With r2SCAN, we obtain for BP:C (F-43m, [C] = 2.7×10²¹ cm⁻³, 6.25% of the P sublattice) (neutral dopants arranged periodically, fixed undoped r2SCAN cell, without spin-orbit interaction) (remark: not checked against measurements) a theoretical undoped host band gap of 1.412 eV.

With r2SCAN on r2SCAN+rVV10 geometries, we obtain for an isolated slab with 8 metal-atom layers built from bulk ferroelectric Pca21 Hf0.5Zr0.5O2 in the (011) orientation (polar direction c, Hf/Zr/Hf/Zr plane sequence, each surface loses 1 O and gains as many NH per 37 Å² cell) (remark: not checked against measurements) an E(parent bulk) − E(monoclinic P21/c bulk) of 54.6 meV per cation.

With HISS, we obtain for Ti_Hf–N_i in m-HfO2 (μ_tot(q = -1) = 0 μB, μ_tot(q = -2) = 1 μB, q = -1 in a metastable atomic configuration) (remark: one charge is never the lowest (negative U); this method missed its lab check) a (-/2-) double acceptor level above the valence band of 4.22 eV and a (-/2-) double acceptor level below the conduction band of 2.35 eV.

Calculations on the F_i defect in ordered Mg0.75Cd0.25Te (P-43m) (chemically ordered alloy) with DD-RSH-CAM (remark: the guest may have taken a host atom's site) yield a shortest F–Mg bond length, q = +3 of 1.89 Å.

With DD-PBE0 on HSE06 geometries, we obtain for F_O–F_O in θ-Al2O3 (charge -1, spin 1/2, on the O site with 3 Al at a mean 1.83 Å and the O site with 3 Al at a mean 1.79 Å, about C1 symmetry, nucleus: O with 3 Al at 1.75 to 1.90 Å, 3.06 Å from the atom with the most spin) a ¹⁷O isotropic hyperfine coupling constant of -40.5 MHz, an anisotropic part b of the ¹⁷O hyperfine interaction (A∥ = a_iso + 2b) of -4.94 MHz, a ¹⁷O quadrupole coupling constant of 2.74 MHz and a spin density integrated over the atom's Voronoi cell of 0.039 electrons.

With harmonic transition-state theory on RPBE//rev-vdW-DF2, we obtain for the reaction AlH3(N(CH3)3)* → AlH3* + N(CH3)3* on Al-terminated θ-CuAl2(001) precovered with 3.3 (Cp) per nm² (slab area 1.83 × 10⁻¹⁴ cm² per cell) (remark: the barrier may be far too high, as the path may not begin at the reactant's lowest pose; the saddle has no imaginary mode on a rigid slab; the surface itself rearranges; the layer rearranges into a higher form than its reference, and a lower one may exist; the search may have missed a lower arrangement of the layer; any barrier to entering the layer is left out; may be too fast, as any rise to the separated fragments isn't counted) a log10 of the probability of reaction per impinging gas molecule at 300 °C, provided the layer does not block it of -19.8.

With transition-state theory on r2SCAN+rVV10, we obtain for one Se atom on free-standing graphene with a divacancy rebuilt as three pentagons and three heptagons (remark: not checked against measurements; bonds of the sheet break open; the atom probably desorbs more easily than it passes; rough, by a factor of ten or more; no tunnelling) a log10 of the rate constant in s⁻¹ for crossing the barrier through the sheet from the landing site at 25 °C of -67.4, a decadic log of the Arrhenius prefactor (s⁻¹) for penetration from where it lands at 25 °C of 11.2, a log10 of the rate constant in s⁻¹ for crossing the barrier through the sheet from the landing site at 400 °C of -23.5 and a decadic log of the Arrhenius prefactor (s⁻¹) for penetration from where it lands at 400 °C of 11.3.

Calculations on an ordered monolayer of the thiol C8H18S (R-SH → RS* + ½ H2, R = octyl) on unpassivated (001) face of β-Mo2N (packing density 3.69 molecules/nm², 2 per supercell) with optB88-vdW on rev-vdW-DF2 geometries (remark: not checked against measurements; r2SCAN+rVV10's magnetism here may be an artefact; the uncoated surface has a lower, rebuilt form) yield a grafting energy per molecule from the vapour onto the ungrafted surface (favourable when negative) of -2.97 eV.